Calculated properties

| Compound | System | Functional | Remark | ⁷¹Ga quadrupole coupling constant (C_Q) [MHz] |
|---|---|---|---|---|
| amorphous In-Ga oxide (In:Ga = 1:2) | Ga atom (bonded to 4 O; 3.22 Å from the defect) at an O vacancy holding two H (charge 0; as two H on metals; the missing O was bonded to 3 Ga; nearest metals Ga at 1.9 Å, Ga at 2.3 Å, Ga at 2.4 Å, Ga at 2.9 Å and Ga at 3.0 Å) | LAK on r2SCAN geometries | such values missed their lab check; a learned potential made the glass; the sign means little, as η is near 1 | -13.8 |
| a-In–Ga–Zn–O with cation ratio In:Ga:Zn = 2:3:1 | Ga atom (bonded to 4 O; 3.71 Å from the defect) at an O vacancy (charge 0; the missing O was bonded to 2 In and 1 Ga; nearest metals Ga at 1.5 Å, In at 2.4 Å, In at 2.5 Å, Zn at 2.9 Å and Ga at 2.9 Å) | HSE06 on r2SCAN geometries | such values missed their lab check; a learned potential made the glass | 20.8 |